First-principles data

We ran RPBE on r²SCAN geometries on vacancy-assisted Sb migration in NbSi₂ (P6₂22, hexagonal) (Si-site substitutional–vacancy pair, vacancy also on the Si site) (remark: not checked against measurements; activation energies built on it missed their lab check) and found that its barrier to long-range 3D migration is 1.14 eV and its maximum saddle-point energy of the dopant-moving jumps, with the lowest dopant–vacancy pair as zero is 0.77 eV.
When Zrᵢ migration in zinc-blende InP (path: the lowest for long-range travel, charge +4) is calculated with r²SCAN, the diffusion energy barrier is 2.39 eV.
We ran optB86b-vdW on r²SCAN geometries on vacancy-assisted K migration in Rh (Fm-3m, cubic) (Rh-site substitutional–vacancy pair, vacancy also on the Rh site) (remark: not checked against measurements) and found that its barrier to long-range 3D migration is 1.93 eV, its maximum saddle-point energy of the dopant-moving jumps, with the lowest dopant–vacancy pair as zero is 0.04 eV and its solute–vacancy binding energy (positive = attractive) is 0.88 eV.
When diffusion of the pair of substitutional W and a vacancy on Cu sites along the (211) twin boundary in θ-CuAl2 is calculated with RPBE (remark: not checked against measurements; the defect's lowest form includes an antisite, and might come apart; a path might leave an antisite behind; may depend on the cell's width; a lower path may exist), the migration energy along [01-1] is 1.61 eV, the migration barrier in the plane, perpendicular to [01-1] is 1.61 eV, the lowest-direction migration energy relative to bulk is 0.78 eV and the migration barrier in the easiest direction minus the bulk's, plus the segregation energy is -0.29 eV.
When Tiᵢ migration in MoP (P-6m2, hexagonal) is calculated with r²SCAN (remark: not checked against measurements), the Em in the (001) plane is 0.69 eV, the barrier to long-range 3D migration is 0.74 eV and the dissolution energy of Ti at the rate-limiting saddle point (reference: bulk titanium) is 6.27 eV.
We ran PBEsol on the Pd monovacancy on the Si termination of MnP-type PdSi(011) (most stable bulk-truncated termination) (remark: the same calculation in r2SCAN missed its lab check on pure metals' adatoms; its lowest form is Si vacancy plus Si on Pd's site; a lower path may exist; this ideal face wouldn't be stable in equilibrium) and found that its migration energy along [100] is 1.14 eV, its total activation energy of diffusion (E_form + E_mig) in the [100] direction, stoichiometric crystal at 300 °C is 1.56 eV, its E‡ for migration parallel to [100], relative to the unreconstructed defect configuration is 0.96 eV, its migration barrier perpendicular to [100] is 1.07 eV, its activation energy Q for diffusion transverse to [100], formation plus migration, at exact stoichiometry and 300 °C is 1.49 eV and its transition-state energy relative to the unreconstructed defect for migration perpendicular to [100] is 0.89 eV.
When vacancy-assisted Be migration in Au (Fm-3m, cubic) (Au-site substitutional–vacancy pair, vacancy also on the Au site) is calculated with optB86b-vdW on r²SCAN geometries (remark: not checked against measurements), the barrier to long-range 3D migration is 0.12 eV, the maximum saddle-point energy of the dopant-moving jumps, with the lowest dopant–vacancy pair as zero is 0.12 eV and the solute–vacancy binding energy (positive = attractive) is 0.10 eV.
We ran PBEsol on r²SCAN geometries on vacancy-assisted Re migration in RhSi (Pnma, orthorhombic) (Rh sublattice, paired with V_Rh, lattice parameters b < a < c) (remark: not checked against measurements; activation energies built on it missed their lab check) and found that its migration energy along [010] is 3.00 eV, its upper-bound migration barrier for diffusion in the (001) plane is 3.16 eV, its Em (3D), upper bound is 4.05 eV and its maximum saddle-point energy of the dopant-moving jumps, with the lowest dopant–vacancy pair as zero is 3.00 eV.
When vacancy-assisted Mn migration in NbC (Fm-3m, cubic) (Nb-site substitutional–vacancy pair, vacancy also on the Nb site) is calculated with RPBE on r²SCAN geometries (remark: not checked against measurements; the ideal crystal is unstable in this method; activation energies built on it missed their lab check), the barrier to long-range 3D migration is 4.19 eV and the maximum saddle-point energy of the dopant-moving jumps, with the lowest dopant–vacancy pair as zero is 2.06 eV.
We ran optB86b-vdW on r²SCAN geometries on Feᵢ migration in V₂N (P-31m, trigonal) (remark: not checked against measurements) and found that its Em in the (001) plane is 1.57 eV, its barrier to long-range 3D migration is 2.03 eV and its dissolution energy of Fe at the rate-limiting saddle point (reference: bulk iron) is 4.80 eV.
When Auᵢ migration in zinc-blende GaP (F-43m, cubic) (path: the lowest for long-range travel, charge -1) is calculated with PBEsol (remark: not checked against measurements), the diffusion energy barrier is 0.93 eV.
When Cuᵢ migration in Ni₂Si (Pnma, orthorhombic) (lattice constants ordered as b < a < c) is calculated with PBEsol on r²SCAN geometries (remark: not checked against measurements), the migration energy along [010] is 0.48 eV, the barrier to long-range 3D migration is 0.66 eV and the dissolution energy of Cu at the rate-limiting saddle point (reference: bulk copper) is 4.20 eV.